DFT results

formula & space group & case & method & remark & result \\
\hline
5-layer WSe2 slab with the stacking sequence AbA-BcB-AbA-BaB-AbA & - & bottom-up stacking notation, uppercase anions & HSE06 on r²SCAN+rVV10 geometries & not checked against measurements & avg. ESP at layer 2 atoms minus avg. ESP at layer 1 atoms (bottom-up numbering) -35.8 mV; avg. ESP at layer 3 atoms minus avg. ESP at layer 2 atoms (bottom-up numbering) 44.2 mV; avg. ESP at layer 4 atoms minus avg. ESP at layer 3 atoms (bottom-up numbering) 0.2 mV; avg. ESP at layer 5 atoms minus avg. ESP at layer 4 atoms (bottom-up numbering) -7.5 mV \\
amorphous HfO2 with 6.7 OH/nm² & - & reaction O-H* + Ru(EtCp)2 → O-Ru(EtCp)* + EtCpH (Ru(EtCp)2 = bis(ethylcyclopentadienyl)ruthenium) at a full inhibitor layer of acetylacetone (enol) (bound by Hacac + OH* → C5H7O2* + H2O; 3.3 per nm²), surface cell area 1.19 nm², p = 10 Pa & transition-state theory on HSE06-D3(BJ)//r²SCAN+rVV10 & not checked against measurements; a higher saddle may lie on the way; a surface atom is drawn up, over an unknown barrier; an unconfirmed saddle; one patch of a glass that a learned potential made; with estimated vibrations & base-10 logarithm of the reverse rate coefficient in s⁻¹ at 250 °C 9.9; log10 of the fraction of impinging molecules that react at 250 °C -43.5 \\
In_5/hydroxylated α-Al2O3(0001) with 15.3 μ-OH per nm² & - & not reacted with the substrate & rev-vdW-DF2 & the same calculation in r2SCAN+rVV10 missed its lab check; the flat form isn't level & energy of the heaped or upright form less the flat-lying form -0.05 eV \\
amorphous oxide of In and Zn in the atomic ratio 2:1 & - & In atom (bonded to 6 O; 2.73 Å from the defect) at interstitial H (charge +1; as a hydroxyl; nearest metals Zn at 2.4 Å, Zn at 2.5 Å, In at 2.6 Å, In at 2.7 Å and In at 2.9 Å) & LAK on r²SCAN geometries & such values missed their lab check, which had only other elements; a learned potential made the glass & ¹¹⁵In C_Q -137 MHz \\
low-density amorphous InGaZnO4 (5.53 g/cm³) & - & Zn atom (neighbours O at 1.93, 1.95, 1.97 and 2.01 Å; nearest metal In at 3.11 Å; 2.96 Å from the defect) at interstitial H (charge 0; as H on metal; nearest metals In at 2.1 Å, In at 2.7 Å, In at 2.8 Å, Zn at 3.0 Å and In at 3.4 Å) & LAK on r²SCAN geometries & a learned potential made the glass; the isotropic part lacks core polarization; this form is never the stable one in HSE06 & isotropic HFCC of ⁶⁷Zn -9.3 MHz; ⁶⁷Zn HFC tensor principal value of least magnitude -8.7 MHz; principal value of A(⁶⁷Zn) with the second-largest magnitude -9.3 MHz; principal value of A(⁶⁷Zn) with the largest magnitude -10.0 MHz \\
Hf/N-terminated HfN(100) with adsorbed Hf(HCl)NCl & - & - & rev-vdW-DF2 & the program warned about an electronic state & q_Bader(ads) -0.85 e; Δφ on adsorption at 1.03 nm² per adsorbate 0.42 eV; highest harmonic wavenumber of the adsorbate 2737 cm⁻¹ \\
substitutional N on an O site with added H near the amorphous HfO2/amorphous In3GaZn2O8 interface & - & depth in a-In3GaZn2O8 = 6.4 Å, relative to interface 1 & HISS & one site in one model; includes a wider rearrangement of the stack; not checked against measurements & H binding energy at fixed charge state q = +2 (free-atom reference, positive = bound) 3.14 eV \\
W(110) with 0.9 F per nm² on its terrace & - & etch step *WF4 + *F → WF5(g) (the W is an adatom, and takes F from the terrace), 1.13 nm² cell & rev-vdW-DF2//r²SCAN+rVV10 & not checked against measurements; a higher saddle may lie on the way & E_a 0.78 eV; reverse barrier from an intermediate 0.18 eV \\
the aqueous cleavage of the Si-O bond of Si(OH)3-OAl(OH)2(H2O) (a cluster model of a silicate of Al) by OH⁻ & - & 3 further explicit waters, etchant at 1 mol/L, associative path & ωB97M-V/SMD//B3LYP-D4 & this method missed its lab check; includes the metal's uptake of water; the metal may hold too few waters; forms with a further bridge, which can be much lower, were left out & G(reactant complex) − G(separated reactants) at 25 °C -75.2 kJ/mol; first transition-state Gibbs energy referenced to infinitely separated reactants (silicon–oxygen bond formation and 2 hydrogen transfers, 25 °C) 37.9 kJ/mol; ΔG(INT) vs. separated reactants (adduct, 25 °C) -15.1 kJ/mol; Gibbs energy of the Si–O cleavage transition state (TS2) at 25 °C measured from the reactants at infinite separation -14.2 kJ/mol; Gibbs free energy of the product complex relative to the separated reactants at 25 °C -51.5 kJ/mol \\
gas-phase reaction NbF5 + NH3 → NbF4(NH2) + HF & - & - & CCSD(T)//PBE0-D3(BJ) & not checked against measurements & reaction enthalpy at 298 K 45.4 kJ/mol \\
gaseous SeOCl⁺ & - & singlet, cation of: chlorooxoselenium & ωB97X-D3(BJ) & - & Se Hirshfeld charge 0.88 e; O Hirshfeld charge -0.09 e; Cl Hirshfeld charge 0.21 e \\
HCOOH(ads) → CHOH(ads) + O(ads) on the Mo(321) surface & - & - & RPBE//rev-vdW-DF2 & not checked against measurements & energy change of the surface reaction, each species adsorbed on its own -0.76 eV \\
SiHCH3 on Si-terminated TaSi2(10-12) & - & - & RPBE//rev-vdW-DF2 & the same calculation in rev-vdW-DF2 missed its lab check; the surface itself rearranges & ΔE_form with CH4, SiH4 and H2 gases as the energy reference -0.09 eV \\
RuAl & Pm-3m & step along [011] on the Al-ended (100) surface, unreconstructed, one layer high, from the vicinal (6 -1 1) surface with terraces 12.6 Å wide, second lowest-energy edge termination in PBEsol at midway chemical potentials, whose least coordinated atom is Al with 4 neighbours, with 1 more Al atom per period than the crystal and its terraces would have, mean over the Ru atoms with 13 neighbours within 3.09 Å & DFT (PBEsol) & - & outward displacement from the bulk position normal to the vicinal surface 0.06 Å; mean bond-length relaxation (d − d_bulk)/d_bulk -0.5 %; ε_d − E_F (occupied states only) -2.36 eV \\
the gas-phase ligand exchange HfF4 + AlH(CH3)2 → HfHF3 + Al(CH3)2F & - & - & collision-limit rate theory on PBE0-D3(BJ)//ωB97X-D3(BJ) & not checked against measurements; no saddle was found, and the real rate may be far lower; one step's saddle wasn't found in DFT; the pair may be trapped as a complex & log10 of the upper-bound bimolecular rate constant in cm³/(molecule·s) at 100 °C (high-pressure limit) -11.6; log10 of the upper-bound bimolecular rate constant in cm³/(molecule·s) at 200 °C (high-pressure limit) -11.0; log10 of the upper-bound bimolecular rate constant in cm³/(molecule·s) at 300 °C (high-pressure limit) -10.6; log10 of the upper-bound bimolecular rate constant in cm³/(molecule·s) at 400 °C (high-pressure limit) -10.3 \\
c-boron nitride & - & substitutional As on the B site, 1×10²⁰ cm⁻³ of defects in the +2 charge state, neglecting phonon-carrier scattering & r²SCAN + T-matrix and Boltzmann transport & this method missed its lab check on dopants that give free carriers; the defect's scattering is probably a little low & average inverse relaxation time for phonon-defect scattering at 3 THz (force-constant change ΔK only) 0.030 ns⁻¹; average inverse relaxation time for phonon-defect scattering at 4 THz (force-constant change ΔK only) 0.10 ns⁻¹; average inverse relaxation time for phonon-defect scattering at 6 THz (force-constant change ΔK only) 0.59 ns⁻¹; average inverse relaxation time for phonon-defect scattering at 8 THz (force-constant change ΔK only) 2.1 ns⁻¹; average inverse relaxation time for phonon-defect scattering at 12 THz (force-constant change ΔK only) 14 ns⁻¹; average inverse relaxation time for phonon-defect scattering at 16 THz (force-constant change ΔK only) 58 ns⁻¹ \\